First-principles data

We ran transition-state theory on RPBE//r2SCAN+rVV10 on the reaction O-SiCl3* + H2O → O-SiCl2(OH)* + HCl (co-reactant's ligand exchange; following O-H* + SiCl4 → O-SiCl3* + HCl; the grafted Si is bonded to one O of the surface) on a-SiO2 with 4.1 OH/nm² (1.45 nm² simulation cell) (remark: r2SCAN+rVV10 missed its lab check on barriers; a higher saddle may lie on the way; one patch of a glass that a learned potential made) and found that its log10 of the rate constant of crossing the barrier in s⁻¹ (from the adsorbed state, 300 °C) is 0.6 and its log10 of the rate constant of crossing the barrier in s⁻¹ (from the adsorbed state, 400 °C) is 2.0.

We ran transition-state theory on RPBE//r2SCAN+rVV10 on the reaction H* + H* → H2(g) (recombinative desorption) with one atom from each of two neighbouring top atoms that aren't dimerised (GeH-H and GeH-H) on H-covered Si(001)-2×1, with its top three layers of Ge (2.36 nm² simulation cell) (remark: r2SCAN+rVV10 missed its lab check on barriers; a lower path may exist) and found that its log10 of the rate constant of crossing the barrier in s⁻¹ (400 °C) is 1.2, its log10 of the rate constant of crossing the barrier in s⁻¹ (600 °C) is 4.6, its log10 of the rate constant of crossing the barrier in s⁻¹ (800 °C) is 6.7 and its log10 of the rate constant of crossing the barrier in s⁻¹ (1000 °C) is 8.1.

When the reaction SiH3CH3(g) → SiH2CH3* + H* (dissociative adsorption) at the two atoms of the upper terrace's last dimer (bare Si and bare Si) on clean Si(001)-(2×1) with rebonded SB steps (4.73 nm² simulation cell) is calculated with transition-state theory on r2SCAN+rVV10 (remark: this method missed its lab check on barriers; a structure isn't fully relaxed; the steps were kept buckled, though a level form with spins is lower in some methods), the log10 of the rate constant of crossing the barrier in s⁻¹ (from the adsorbed state, 400 °C) is 10.6, the log10 of the rate constant of crossing the barrier in s⁻¹ (from the adsorbed state, 600 °C) is 10.9, the log10 of the rate constant of crossing the barrier in s⁻¹ (from the adsorbed state, 800 °C) is 11.2 and the log10 of the rate constant of crossing the barrier in s⁻¹ (from the adsorbed state, 1000 °C) is 11.3.

We ran transition-state theory on ωB97M-V//r2SCAN+rVV10 on the reaction O-H* + HfCl4 → O-HfCl3* + HCl (first ligand exchange) on β-Si3N4(0001) surface with 6.0 OH/nm² and 6.0 NH/nm² (1.50 nm² simulation cell) (remark: r2SCAN+rVV10 missed its lab check on barriers; a lower path may exist; the products lie above the transition state) and found that its log10 of the rate constant of crossing the barrier in s⁻¹ (from the adsorbed state, 400 °C) is 3.9.

When the reaction O-AlMe2* + O3 → O-AlMe(OOOMe)* (oxidant's insertion; following O-H* + AlMe3 → O-AlMe2* + CH4; the grafted Al is bonded to one O and one OH of the surface) on hydroxylated α-Al2O3(0001), with 15.3 bridging OH per nm² (1.37 nm² cell) is calculated with transition-state theory on r2SCAN+rVV10 (remark: not checked against measurements; a barrierless path may exist; a lower path may exist; a spin crossing wasn't calculated; its electronic state is in doubt; one determinant describes ozone poorly; the surface has already gained unpaired spins), the log10 of the rate constant of crossing the barrier in s⁻¹ (from the adsorbed state, 100 °C) is 8.6, the log10 of the rate constant of crossing the barrier in s⁻¹ (from the adsorbed state, 200 °C) is 9.3, the log10 of the rate constant of crossing the barrier in s⁻¹ (from the adsorbed state, 300 °C) is 9.8 and the log10 of the rate constant of crossing the barrier in s⁻¹ (from the adsorbed state, 400 °C) is 10.1.

We ran transition-state theory on r2SCAN+rVV10 on the reaction O-H* + O-GaEt2* → (O)2GaEt* + C2H6 (later ligand exchange; following O-H* + GaEt3 → O-GaEt2* + C2H6; the grafted Ga is bonded to one O and one OH of the surface) on hydroxylated β-Ga2O3(010), with 5.8 terminal OH and 5.8 bridging OH per nm² (1.37 nm² cell) (remark: this method missed its lab check on barriers) and found that its log10 of the rate constant of crossing the barrier in s⁻¹ (100 °C) is 5.7, its log10 of the rate constant of crossing the barrier in s⁻¹ (200 °C) is 7.3, its log10 of the rate constant of crossing the barrier in s⁻¹ (300 °C) is 8.3 and its log10 of the rate constant of crossing the barrier in s⁻¹ (400 °C) is 9.1.

When the etch step *ReF2 + *F → ReF3(g) (the Re is an adatom, and takes F from the terrace) on Re(0001) with 1.0 F/nm² on the terrace (in-plane supercell area: 1.05 nm2) is calculated with transition-state theory on RPBE//r2SCAN+rVV10 (remark: not checked against measurements; the products lie above the transition state), the log10 of the rate constant of crossing the barrier in s⁻¹ (25 °C) is 6.2, the log10 of the rate constant of crossing the barrier in s⁻¹ (250 °C) is 9.2 and the log10 of the rate constant of crossing the barrier in s⁻¹ (600 °C) is 10.7.